Calculated properties

compound & symmetry & theory & remark & E$_{onset}$ (direct absorption, α = 1/μm) [eV] & calculated optical absorption onset relative to E$_{g}$ [eV] & E$_{onset}$ (direct absorption, α = 10/μm) [eV] & α$_{dir}$(589 nm) [per μm] & ideal solar cell efficiency for a 0.5 μm thick absorber with direct absorption only [%] \\
\hline
Cs4Au6S5 & P31m & r²SCAN+rVV10 shifted to the HSE06 gap & - & 3.28 & 0.16 & 3.86 & 0.00 & 2.3 \\
K3Pr2SmSe6 & C2/m & r²SCAN+rVV10 shifted to the HSE06 gap & 4f levels left out & 3.22 & 0.59 & 3.34 & 0.00 & 2.2 \\
K$_{2}$Cd(O$_{2}$)(SeO$_{4}$)$_{2}$ & P-1 & r²SCAN shifted to the HSE06 gap & - & 4.11 & 0.11 & 6.88 & 0.00 & 0.0 \\
Zn$_{4}$MnS$_{5}$ & P3m1 & r²SCAN shifted to the HSE06 gap & - & 3.56 & 0.48 & 3.91 & 0.00 & 1.5 \\
KTbP$_{2}$O$_{7}$·2H$_{2}$O & P2$_{1}$/c & r²SCAN shifted to the HSE06 gap & 4f levels left out & 7.88 & 1.00 & 8.36 & 0.00 & 0.0 \\
C$_{8}$H$_{16}$Cl$_{2}$CuHg$_{2}$N$_{8}$ & P-1 & r²SCAN+rVV10 shifted to the HSE06 gap & - & 4.80 & 0.90 & 5.89 & 0.00 & 0.0 \\
Ca3YMn3O3(BO3)4 & Pm & r²SCAN+U shifted to the HSE06 gap & - & 3.37 & 0.22 & 4.94 & 0.00 & 1.8 \\
C$_{4}$H$_{10}$N$_{12}$O$_{2}$ & Cc & r²SCAN+rVV10 shifted to the HSE06 gap & - & 4.09 & 0.15 & 4.09 & 0.00 & 0.0 \\